Q: What does PET-OMat-S (machine-learned potential) give for NiPtGeSi [P2_1] (-2.25% uniaxial strain along [100])?
A: The E(ε) − E(0) is 2.176 meV per atom and the uniaxial stress σ (positive in tension) is -2.091 GPa.

Q: What does MACE-MPA-0 (machine-learned potential) give for SnSc2La2Si [I4mm] (+1% biaxial strain in the (001) plane, other dimensions held)?
A: The E(ε) − E(0) is 2.083 meV per atom and the mean in-plane normal stress in the tension-positive convention is 1.200 GPa.

Task: estimate the CHGNet 0.3.0 (machine-learned potential) result for beta-gallium(III) nitride (-2.4% biaxial strain in the (001) plane).
Answer: E(ε) − E(0) 8.707 meV per atom and mean in-plane normal stress in the tension-positive convention -4.779 GPa

Q: What does PET-MAD-S 1.6 (machine-learned potential) give for barium metaantimonate [P-31m] (-3.6% biaxial strain in the (11-20) plane)?
A: The E(ε) − E(0) is 18.95 meV per atom and the mean in-plane normal stress in the tension-positive convention is -5.504 GPa.

Task: estimate the DFT (PBE) result for SnSi4Ge5 [Cm] (+4.5% uniaxial strain along [001], other dimensions held) (remark: doubtful).
Answer: E(ε) − E(0) 20.05 meV per atom

Q: What does SevenNet-l3i5+D3(BJ) (machine-learned potential) give for W4SeS7 [R3m] (+1% biaxial strain in the (0001) plane)?
A: The E(ε) − E(0) is 2.904 meV per atom and the mean in-plane normal stress in the tension-positive convention is 2.594 GPa.

Task: estimate the PET-OMat-S (machine-learned potential) result for Hf2ZrTiO8 [Cmmm] (+2.4% biaxial strain in the (010) plane).
Answer: E(ε) − E(0) 21.89 meV per atom and mean in-plane normal stress in the tension-positive convention 11.34 GPa

Task: estimate the PET-OMAD-S+D3(BJ) (machine-learned potential) result for Ga3InSeS3 [P3m1] (-2% uniaxial strain along [0001]).
Answer: E(ε) − E(0) 1.586 meV per atom and uniaxial stress σ (positive in tension) -1.217 GPa